Calculated properties

Q: What does r²SCAN on HSE06 geometries give for interstitial F next to interstitial H in alpha-quartz SiO2 [P3221] (charge +1, spin 1/2, about C1 symmetry, nucleus: O with 2 Si at 1.62 Å, 2.86 Å from the atom with the most spin) (remark: HSE06, which gave the structure, may spread the hole too far)?
A: The nuclear quadrupole coupling constant of ¹⁷O is -5.11 MHz and the ∫(ρ↑ − ρ↓) dV over the atom's Voronoi cell is 0.019 electrons.

Q: What does HSE06 on r²SCAN geometries give for a Zn atom (bonded to 5 O; to 4 O without the defect; 3.81 Å from the defect) at an O vacancy (charge +2; the missing O was bonded to 1 In and 3 Zn; nearest metals In at 2.3 Å, Zn at 2.4 Å, Zn at 2.5 Å, Zn at 2.7 Å and Zn at 3.3 Å) in amorphous In-Zn oxide (In:Zn = 1:2) (remark: such values missed their lab check; a learned potential made the glass)?
A: The ⁶⁷Zn NMR quadrupolar coupling parameter C_Q is -10.1 MHz.